First-principles data

According to r²SCAN+rVV10, Cr3Ti2WO16 in P-1 has an E$_{form}$ of -2.25 eV atom⁻¹.
According to r²SCAN+rVV10, AlZn$_{12}$MgLiGeF$_{32}$ in P1 has an E$_{form}$ of -2.78 eV atom⁻¹.
At the DFT (r2SCAN) level, Cs$_2$GeSe$_3$ in C2/m shows an E$_{form}$ of -1.07 eV atom⁻¹.
According to DFT (r2SCAN), Sc9Rh12Hg5 in Cmmm has an E$_{form}$ of -0.75 eV atom⁻¹.
According to DFT (r2SCAN), W$_4$V$_2$B$_2$C$_5$ in P$\bar{6}$m2 has an E$_{form}$ of -0.33 eV atom⁻¹.
According to DFT (r2SCAN), Cs$_3$Ge$_8$Si$_{15}$ in Pm$\bar{3}$n has an E$_{form}$ of 0.01 eV atom⁻¹.
At the DFT (r2SCAN) level, InAcLi$_2$Se$_4$ in I$\bar{4}$2m shows an E$_{form}$ of -1.51 eV atom⁻¹.
At the DFT (r2SCAN) level, Pd$_3$B$_2$ in Pbcn (spin polarization neglected) shows an E$_{form}$ of -0.10 eV atom⁻¹.
At the DFT (r2SCAN) level, Ba3FeN3 in P63/m shows an E$_{form}$ of -0.74 eV atom⁻¹.
At the r²SCAN+rVV10 level, Cd$_3$Te$_2$Br$_2$ in P$\bar{4}$m2 shows an E$_{form}$ of -0.69 eV atom⁻¹.
According to DFT-PBEsol, Ni$_{16}$La$_7$ in I$\bar{4}$2m has an E$_{form}$ of -0.33 eV atom⁻¹.
According to r²SCAN+rVV10, BiSn$_2$Ga in I$\bar{4}$2d has an E$_{form}$ of 0.05 eV atom⁻¹.
According to r²SCAN+rVV10, PdNiTe$_3$ in P6$_3$mc has an E$_{form}$ of -0.26 eV atom⁻¹.
According to DFT (r2SCAN), Sc$_{12}$Pb$_2$N$_8$S$_3$ in P$\bar{6}$m2 has an E$_{form}$ of -1.91 eV atom⁻¹.
According to r²SCAN+rVV10, NaSi$_4$As$_5$ in P2$_1$/m has an E$_{form}$ of -0.14 eV atom⁻¹.
Experimentally, PbO2 (tetragonal, P42/mnm) has a formation enthalpy of -277 kJ/mol. According to DFT (r2SCAN), PbO2 in P4/nmm has an E$_{form}$ of -0.47 eV atom⁻¹.
At the r²SCAN+rVV10 level, Zr8TiNbZn2Sb4 in C2 shows an E$_{form}$ of -0.60 eV atom⁻¹.
Measurements on Mn3(AsO4)2 (phase not stated) find a formation enthalpy of -2366.3 kJ/mol, or -1.8865 eV/atom (single crystal, 298.15 K). According to r²SCAN+U, Mn$_3$(AsO$_4$)$_2$ (manganese(II) arsenate) in P4$_3$32 has an E$_{form}$ of -1.80 eV atom⁻¹.
At the DFT (r2SCAN) level, Sn$_2$Ca$_3$O$_7$ in Amm2 shows an E$_{form}$ of -2.58 eV atom⁻¹.
According to DFT (r2SCAN), W$_{16}$Zr$_7$BiO$_{64}$ in P1 has an E$_{form}$ of -2.56 eV atom⁻¹.
According to HSEsol, Zn$_{29}$SiTe$_{24}$S$_6$ in P1 has an E$_{form}$ of -0.58 eV atom⁻¹.
According to hybrid DFT (HSE06), LaLuTiO5 in Pnma has an E$_{form}$ of -3.52 eV atom⁻¹.
At the DFT (r2SCAN) level, La$_2$NaNS$_2$ in P$\bar{3}$m1 shows an E$_{form}$ of -1.85 eV atom⁻¹.
At the DFT (r2SCAN) level, Cu$_2$Pd$_6$Ta in P$\bar{3}$1m shows an E$_{form}$ of -0.21 eV atom⁻¹.